Simulation summary

compound  system  theory  d_Si–O (3 nearest O) [Å]  Si–O bond-stretching force constant (3 nearest O neighbours) [eV/Å²]  d_NN(Si–Al) [Å]  radial force constant of the shortest Si–Al pair [eV/Å²]
α-Al2O3  silicon interstitial (Si_i), charge +2  GGA-PBEsol  1.68  19.5  2.21  18.0